Simulation summary

Task: estimate the PBEsol ΔSCF on r²SCAN+rVV10 geometries result for a surface In atom (bonded to 5 O, and to O of the adsorbate; 1.6 Å below the adsorbate-free surface's top heavy atom) beside reacted acetylacetone (enol) (split into C5H7O2 (on In) and H (on O)) on fluorinated bixbyite In2O3(111), with 3.4 bridging F per nm² (coverage 0.56 per nm²) (remark: its lab check passed, but had no case like this; its calibration, in a metal, may not carry over; other products may be lower).
Answer: In 3d5/2 BE (vs. E_vac of the adsorbate-free surface, one-point calibration to experiment) 449.89 eV